First-principles data

Al5PAs4 (R-3m), +3.6% uniaxial strain along [0001] by GFN1-xTB (tight binding) -> E(ε) − E(0) 3.953 meV atom⁻¹, σ (uniaxial, tension positive) 2.205 GPa
intermetallic Pt3Rh2CuAl6 (Cmmm) by PBEsol -> volume per atom 13.7 A^3/atom
RuPd3Ge2Si2 (P4mm), (001)-plane biaxial strain: +0.75% by MS0 -> density of states within about 0.2 eV of the Fermi energy 0.194 states/eV per atom, electron spin polarization in an energy window around EF 14.85 %, maximum local spin moment 0.567 Bohr magnetons
Sr3MgFe2O9 (strontium magnesium iron oxide) (P-3m1), (0001)-plane biaxial strain: -3% by PBEsol+U -> net magnetization 0.00 μ_B/atom
BaAg2IrF8 (barium silver iridium fluoride) (P2/m), (100)-plane biaxial strain: +3% by PBEsol -> volume per atom 15.8 A^3/atom
intermetallic Pu3Sn (P4mm), (100)-plane biaxial strain: +1.5% by PBEsol -> density of states within about 0.4 eV of the Fermi energy 3.337 states/eV per atom, average in-plane stress (σxx + σyy)/2 (tensile > 0) 1.328 GPa
intermetallic Sc4Pd3In (R-3m) by PBEsol -> volume per atom 18.5 A^3/atom
BaTiO3 (Amm2) by HSE06 -> calculated energy band gap 3.88 eV; vs experiment: BaTiO3 (perovskite, P4mm): band gap 3.22 eV
intermetallic HfPtNi4 (F-43m) by optB88-vdW -> density of states within about 0.2 eV of the Fermi energy 0.968 states/eV per atom
trigonal barium disilicide, uniaxial strain ε = -3% along [1-100] by LDA -> density of states within about 0.2 eV of the Fermi energy 0.348 states/eV per atom, ⟨vF⟩ 6.062 10⁵ m/s, E(ε) − E(0) 6.379 meV atom⁻¹, σ (uniaxial, tension positive) -2.834 GPa
V2WSi6 (C222), -1% uniaxial strain along [001] by r²SCAN -> volume per atom 12.7 A^3/atom
Ba2NiO2F2 (I4/mmm) by SCAN+rVV10 -> density of states within about 0.2 eV of the Fermi energy 0.275 states/eV per atom, electron spin polarization in an energy window around EF -66.84 %, maximum local spin moment 1.048 Bohr magnetons
intermetallic PdHgIn4 (Fd-3m) by BEEF-vdW (remark: doubtful: it includes the strain energy of another functional's geometry) -> ΔEf -0.08 eV atom⁻¹
Sc2Mn2Ga2C (scandium manganese gallium carbide) (C2/m) by PBEsol -> lattice parameter along the a axis 10.35 Å, unit-cell edge length b 3.278 Å, unit cell dimension c 6.958 Å, volumetric mass density 5.871 g/cm3, mean nearest-neighbor separation 2.134 Å, ∠(a, c) of the conventional cell 122.7 deg
Sr2GaSiAs (P2_1/m) by LDA (remark: doubtful: it includes the strain energy of another functional's geometry) -> ΔEf -0.69 eV atom⁻¹
GeBiSbTe4, two-dimensional crystal by HSE06 (remark: doubtful) -> electron affinity χ 4.80 eV